Relaxed structures from a DFT study of dicobalt hexacarbonyl tert-butylacetylene adsorbed on amorphous SiO2 with 4.1 OH per nm²

They can include metastable forms and reference structures, such as a clean host or a free molecule. Learned potentials proposed many of the starting structures, and made any amorphous part.

A slab (C12Co2H22O66Si29), relaxed in r2SCAN+rVV10 with the first 34 atoms held:
131
Lattice="12.0481 0 0 -0.1842 12.0409 0 0 0 35" pbc="T T F"
H 6.495 8.504 5
H 1.397 2.37 5.221
H 5.891 4.253 5.189
H 11.44 11.547 5.236
O 0.269 11.591 5.618
O 0.771 2.226 5.933
O 8.161 3.645 6.092
H 10.633 4.226 6.212
Si 6.606 3.958 6.436
Si 6.571 8.685 6.449
Si 0.771 0.764 6.654
O 7.192 10.182 6.744
H 2.94 4.14 6.884
Si 9.444 3.98 7.027
O 5.941 2.668 7.147
O 7.549 7.546 7.092
O 5.076 8.57 7.086
O 2.237 0.405 7.21
O 6.488 5.182 7.481
O 9.145 0.083 7.704
O 11.695 0.874 7.784
O 9.067 5.368 7.81
O 3.884 10.753 7.875
O 9.703 2.679 7.951
Si 7.654 6.183 7.968
Si 7.948 10.878 8
Si 3.326 0.06 8.346
Si 10.2 1.178 8.301
Si 4.285 9.267 8.312
O 8.806 9.659 8.647
O 2.967 8.441 8.835
O 6.863 11.426 9.101
O 5.329 9.28 9.562
O 2.308 11.819 9.685
Si 3.01 4.297 8.332
O 2.992 5.893 8.466
O 4.47 1.168 8.663
Si 5.363 2.521 8.67
O 4.383 3.754 8.983
O 1.807 3.59 9.162
O 7.329 6.398 9.546
Si 2.842 7.023 9.579
O 6.533 2.642 9.804
O 10.363 1.089 9.9
Si 9.194 9.468 10.216
O 1.409 6.791 10.306
O 10.687 9.969 10.499
O 11.721 3.291 10.555
O 4.131 7.039 10.572
Si 1.288 3.313 10.673
O 8.996 7.954 10.712
Si 7.115 11.497 10.704
O 9.061 3.185 10.755
Si 10.461 2.354 10.914
Si 4.963 8.402 10.911
O 7.974 0.872 11.005
Si 7.627 2.445 10.986
Si 7.654 7.078 10.969
Si 2.004 0.277 11.135
O 8.185 10.367 11.104
O 1.898 1.903 11.218
O 0.342 11.749 11.36
O 6.412 8.002 11.481
O 1.687 4.565 11.661
O 5.879 11.355 11.743
Si 1.178 6.116 11.771
Si 11.455 10.529 11.802
O 3.993 9.269 11.865
O 7.936 6.084 12.219
O 0.27 9.272 12.333
O 2.768 11.635 12.265
O 10.731 1.796 12.399
O 4.336 2.577 12.439
O 11.714 6.157 12.373
O 7.203 2.769 12.515
O 1.988 7.146 12.75
O 4.946 5.609 12.924
O 10.436 11.178 12.904
Si 3.374 10.29 12.957
Si 1.193 8.438 13.38
Si 5.951 11.326 13.393
Si 10.336 0.653 13.474
C 4.026 2.585 13.539
O 8.758 0.842 13.745
Si 8.203 6.617 13.739
O 9.703 7.242 13.744
H 8.035 10.595 13.72
Si 7.471 1.84 13.841
C 4.487 5.402 13.947
Si 11.186 6.62 13.865
O 2.296 9.5 13.878
O 7.129 10.319 13.902
O 4.565 10.733 13.944
O 6.26 0.775 13.974
H 7.091 8.581 14.137
O 7.122 7.628 14.347
O 0.157 7.767 14.436
H 1.316 4.269 14.522
O 8.182 5.334 14.777
O 11.093 0.89 14.872
H 7.745 3.718 14.931
O 11.206 5.354 14.875
H 11.968 0.518 15.02
O 7.534 2.786 15.126
H 10.357 4.943 15.072
O 1.829 0.273 15.151
C 2.468 1.23 15.199
Co 3.469 2.637 15.233
C 2.169 4.077 15.153
Co 3.821 5.031 15.561
H 7.802 5.577 15.632
C 3.191 6.611 15.98
O 2.804 7.654 16.24
C 4.741 2.01 16.324
C 2.5 3.863 16.432
C 5.276 5.003 16.568
H 0.158 2.703 16.978
O 5.495 1.579 17.062
O 6.266 5.034 17.148
H 0.414 5.288 17.265
H 1.407 1.643 17.657
C 0.888 2.594 17.783
C 1.884 3.764 17.794
C 1.12 5.07 18.068
H 1.807 5.911 18.166
H 0.352 2.561 18.733
H 3.472 2.607 18.723
C 2.934 3.542 18.879
H 3.659 4.359 18.892
H 0.568 4.977 19.006
H 2.455 3.498 19.86

A slab (C12Co2H22O66Si29), relaxed in r2SCAN+rVV10 with the first 34 atoms held:
131
Lattice="12.0481 0 0 -0.1842 12.0409 0 0 0 35" pbc="T T F"
H 6.495 8.504 5
H 1.397 2.37 5.221
H 5.891 4.253 5.189
H 11.44 11.547 5.236
O 0.269 11.591 5.618
O 0.771 2.226 5.933
O 8.161 3.645 6.092
H 10.633 4.226 6.212
Si 6.606 3.958 6.436
Si 6.571 8.685 6.449
Si 0.771 0.764 6.654
O 7.192 10.182 6.744
H 2.94 4.14 6.884
Si 9.444 3.98 7.027
O 5.941 2.668 7.147
O 7.549 7.546 7.092
O 5.076 8.57 7.086
O 2.237 0.405 7.21
O 6.488 5.182 7.481
O 9.145 0.083 7.704
O 11.695 0.874 7.784
O 9.067 5.368 7.81
O 3.884 10.753 7.875
O 9.703 2.679 7.951
Si 7.654 6.183 7.968
Si 7.948 10.878 8
Si 3.326 0.06 8.346
Si 10.2 1.178 8.301
Si 4.285 9.267 8.312
O 8.806 9.659 8.647
O 2.967 8.441 8.835
O 6.863 11.426 9.101
O 5.329 9.28 9.562
O 2.308 11.819 9.685
Si 3.019 4.301 8.332
O 3.019 5.897 8.464
O 4.472 1.165 8.661
Si 5.368 2.515 8.671
O 4.387 3.748 8.987
O 1.809 3.615 9.169
O 7.316 6.428 9.533
Si 2.85 7.023 9.579
O 6.533 2.623 9.812
O 10.357 1.091 9.902
Si 9.199 9.474 10.212
O 1.408 6.785 10.289
O 10.683 10.014 10.469
O 11.736 3.272 10.565
O 4.13 7.034 10.589
Si 1.304 3.324 10.682
O 9 7.961 10.719
Si 7.11 11.488 10.704
O 9.055 3.176 10.767
Si 10.46 2.354 10.92
Si 4.958 8.408 10.916
O 7.969 0.858 11.035
Si 7.622 2.433 11.004
Si 7.652 7.085 10.964
Si 2.024 0.3 11.138
O 8.183 10.359 11.105
O 1.965 1.932 11.223
O 0.347 11.804 11.367
O 6.404 7.997 11.501
O 1.678 4.583 11.671
O 5.871 11.315 11.728
Si 1.169 6.135 11.762
O 3.96 9.27 11.843
Si 11.44 10.585 11.776
O 7.928 6.03 12.152
O 0.243 9.313 12.29
O 2.793 11.651 12.253
O 10.722 1.81 12.411
O 11.709 6.158 12.374
O 7.176 2.756 12.526
O 4.473 3.681 12.75
O 1.954 7.195 12.728
Si 3.373 10.299 12.948
O 10.389 11.213 12.859
Si 1.166 8.498 13.345
Si 5.959 11.265 13.379
Si 10.307 0.669 13.476
H 8.005 10.357 13.496
Si 8.261 6.4 13.709
O 9.685 7.196 13.719
O 8.755 0.914 13.828
C 4.286 4.116 13.789
O 6.232 0.724 13.942
Si 7.401 1.834 13.866
Si 11.193 6.664 13.853
O 2.25 9.563 13.861
O 7.124 10.24 13.869
O 4.574 10.679 13.938
H 6.955 8.189 14.179
H 3.633 1.441 14.404
H 1.317 4.103 14.42
O 7.111 7.264 14.417
O 0.125 7.845 14.406
H 1.864 1.327 14.569
O 8.461 5.024 14.558
O 4.218 7.628 14.629
O 11.224 0.812 14.803
O 11.164 5.433 14.92
C 4.031 6.529 14.872
H 9.344 4.944 14.958
C 2.818 1.161 15.073
H 7.634 3.658 15.067
O 7.317 2.738 15.18
C 2.02 4.21 15.235
H 2.914 0.095 15.289
Co 3.854 4.816 15.336
H -0.08 5.272 15.44
H 10.789 1.079 15.615
C 2.719 3.4 16.054
C 2.886 1.947 16.39
H 5.058 1.92 16.443
C 5.293 4.678 16.402
H 0.765 1.731 16.825
C 1.88 6.776 16.918
O 1.816 7.916 16.916
Co 2.083 5.003 17.019
C 4.216 1.672 17.089
O 6.176 4.66 17.121
H 4.284 0.612 17.344
C 1.725 1.507 17.293
H 1.781 0.429 17.455
C 0.53 4.496 17.651
H 4.305 2.248 18.012
O 11.563 4.167 18.067
H 1.77 2.005 18.263
C 3.084 4.807 18.477
O 3.717 4.66 19.415
